Task: estimate the r2SCAN meta-GGA result for K2SrZn2S4 (C2/m).
Answer: ΔHf -1.46 eV atom⁻¹

Q: What does WC give for Cd4HgS3Se2 (Imm2) (remark: doubtful: it includes the strain energy of another functional's geometry)?
A: The ΔHf is -0.51 eV atom⁻¹.

Task: estimate the r2SCAN meta-GGA result for Tl2PbCl6 (P-3m1).
Answer: ΔHf -1.04 eV atom⁻¹

Task: estimate the DFT (PBEsol) result for Al2SSe2 (Cm).
Answer: ΔHf -0.87 eV atom⁻¹

Q: What does DFT (PBEsol) give for Sc6Ni2PdZn3 (Cmmm)?
A: The ΔHf is -0.50 eV atom⁻¹.

Task: estimate the PET-OMAD-S (machine-learned potential) result for Ti2S (P63/mmc).
Answer: ΔHf -1.09 eV atom⁻¹

Q: What does optB86b-vdW give for InAsO2 (R-3m)?
A: The ΔHf is -1.20 eV atom⁻¹.

Q: What does DFT (PBEsol) give for Sc4PSb3 (Cmmm)?
A: The ΔHf is -1.09 eV atom⁻¹.